[DFT-r2SCAN] Ga₂Pt₃ (space group P6₃/mmc, #194): formation energy = -0.63 eV/atom
[DFT-r2SCAN] WCrP (space group Pnma): formation energy = -0.24 eV/atom
[DFT-r2SCAN] AgMn₂S₄ (space group Fd3̄m, #227): formation energy = -0.70 eV/atom
[DFT-r2SCAN] C₂PSTi₄ (space group P6̄m2, #187): formation energy = -1.28 eV/atom
[DFT-r2SCAN] Al₂Co₃Hf (space group P3̄m1, #164): formation energy = -0.51 eV/atom
[DFT-r2SCAN] Ba₂Cu₅Zn₅ (space group Pmmm, #47): formation energy = -0.08 eV/atom
[DFT-r2SCAN] Be2GeCl6 (space group C2/c): formation energy = -1.35 eV/atom
[r2SCAN+rVV10] C₁₄H₁₆Cl₂N₂O₆ (space group P1̄, #2): formation energy = -0.39 eV/atom
[DFT-r2SCAN] Ga₃Ir₄La₂Sb (space group P4̄m2, #115): formation energy = -0.80 eV/atom
[r2SCAN+rVV10] Rb₂Te₃Zr (space group C2/c, #15): formation energy = -1.21 eV/atom
[r2SCAN+rVV10] C₁₆H₁₂BrNO₃ (space group P1̄, #2): formation energy = -0.17 eV/atom
[DFT-r2SCAN] Co2Ga5 (space group P63/mmc): formation energy = -0.13 eV/atom
[r2SCAN+rVV10] KIO2Cl2 (space group Cmcm): formation energy = -0.92 eV/atom
[DFT-r2SCAN] V3MnRu2 (space group P4/mmm): formation energy = -0.28 eV/atom
[DFT-r2SCAN] cubic praseodymium dihydride: formation energy = -0.72 eV/atom; vs measured: formation enthalpy = -200 kJ/mol (single crystal, 298 K)
[r2SCAN+U] RbKUBr6 (space group P-31c): formation energy = -1.82 eV/atom
[r2SCAN+rVV10] C22H8F14N2O4 (space group P-1): formation energy = -0.82 eV/atom
[DFT-r2SCAN] F₇Li₂Mg₂Rb (space group I4/mmm, #139): formation energy = -3.48 eV/atom
[DFT-r2SCAN] P₆Pu₅U (space group C2/m, #12): formation energy = -1.50 eV/atom
[r2SCAN+rVV10] C₉H₉ClN₄O (space group P1̄, #2): formation energy = -0.10 eV/atom
[DFT-r2SCAN] CrCuS₃Sr (space group P2₁/m, #11): formation energy = -1.31 eV/atom
[r2SCAN+U] O₄PuTl (space group P2₁/c, #14): formation energy = -1.96 eV/atom
[DFT-r2SCAN] Pd₂Y₈Zn (space group C2/m, #12): formation energy = -0.38 eV/atom
[DFT-r2SCAN] IrTaTi₂ (space group Ama2, #40): formation energy = -0.60 eV/atom